| Compound | Symmetry | Case | Functional | Remark | Result |
|---|---|---|---|---|---|
| Si2CN4 | Aea2 | zirconium atom occupying a carbon lattice site | DD-RSH-CAM | - | zero-phonon line energy E_ZPL for capture of an electron by the defect with charge +1 4.85 eV; relaxation energy for electron capture in charge state +1 0.96 eV; mean phonon energy ħω for electron capture at q = +1 91 meV; lower limit on the Huang–Rhys factor for electron capture by a center of charge +1 10.5; classical barrier height Eb for radiationless electron capture at defect charge +1 3.97 eV; emission peak energy for radiative electron capture in charge state +1 3.89 eV |
| ordered Hf0.5Zr0.5O2 | P2_1 | rhodium atom occupying a zirconium lattice site, chemically ordered alloy | hybrid DFT (HSE06) | - | zero-phonon line energy E_ZPL for capture of a hole by the defect with charge -2 3.60 eV; relaxation energy for hole capture in charge state -2 1.46 eV; average phonon energy ⟨ħω⟩ for hole trapping at a defect of charge -2 50 meV; lower limit on the Huang–Rhys factor for hole capture by a center of charge -2 29.0; ΔEb (classical, nonradiative hole capture, q = -2) 0.79 eV; emission peak energy for radiative hole capture in charge state -2 2.15 eV |
| ordered In0.5Al0.5P | P-4m2 | interstitial nickel atom | r2SCAN with HSE06 band edges | a lower state may be missing | zero-phonon line energy E_ZPL for capture of an electron by the defect with charge +1 1.57 eV; relaxation energy for electron capture in charge state +1 0.17 eV; mean phonon energy ħω for electron capture at q = +1 34 meV; lower limit on the Huang–Rhys factor for electron capture by a center of charge +1 4.9; classical barrier height Eb for radiationless electron capture at defect charge +1 2.95 eV; spectral width of the emission at T = 300 K (e⁻ capture, initial q = +1) 0.23 eV |
| ordered Mg0.25Zn0.75Se | P-43m | tantalum atom occupying a magnesium lattice site, chemically ordered alloy | hybrid DFT (HSE06) | - | zero-phonon line energy E_ZPL for capture of an electron by the defect with charge +2 1.56 eV; relaxation energy for electron capture in charge state +2 0.32 eV; mean phonon energy ħω for electron capture at q = +2 24 meV; lower limit on the Huang–Rhys factor for electron capture by a center of charge +2 13.3; classical barrier height Eb for radiationless electron capture at defect charge +2 1.19 eV; emission peak energy for radiative electron capture in charge state +2 1.24 eV |